First-principles data

r2SCAN+rVV10 gives a Cl atom (in ClH2HfO2; bonded to Hf; accepting an H bond from O) of the adsorbed product of the step O-HfCl2(OH)* + H2O → O-HfCl(OH)2* + HCl (earlier: HfCl4 binds at O-H and loses Cl as HCl, then H2O replaces the grafted group's Cl with OH, releasing HCl) on α-cristobalite SiO2(101) with 4.9 single silanols per nm² (coverage 0.61 per nm²) (remark: the product may have lower forms) a d_Cl-Hf of 2.41 Å, a H···acceptor distance of the hydrogen bond accepted from O of 2.24 Å and a z − z(top heavy atom of the adsorbate-free surface) of 1.9 Å.
r2SCAN+rVV10 gives a Cl atom (in Cl2Hf; bonded to Hf; one of 2 alike) of the adsorbed product of the step O-H* + O-HfCl3* → (O)2HfCl2* + HCl (earlier: HfCl4 binds at O-H and loses Cl as HCl) on OH/H-terminated Si(100)-(2×1) (one of each per dimer, all OH on the same side of the dimer row) (coverage = 0.85/nm2) (remark: the product may have lower forms) a d_Cl-Hf of 2.33 Å and a z − z(top heavy atom of the adsorbate-free surface) of 2.8 Å.
r2SCAN+rVV10 predicts that a Cl atom (bonded to Hf) of intact adsorbed HfCl4 on clean α-Al2O3(0001) surface (coverage = 0.73/nm2) (remark: at best metastable, as a reacted form is lower) has a d_Cl-Hf of 2.41 Å and a z − z(top heavy atom of the adsorbate-free surface) of 2.7 Å.
r2SCAN+rVV10 gives a Cl atom (bonded to Hf of the surface) of the adsorbed product of the step SiMe3Cl → SiMe3* + Cl* on bare monoclinic HfO2(-111) (coverage 0.76 per nm²) (remark: the product may have lower forms) an adsorbate–substrate bond distance d(Cl–Hf) of 2.44 Å and a z − z(top heavy atom of the adsorbate-free surface) of 1.5 Å.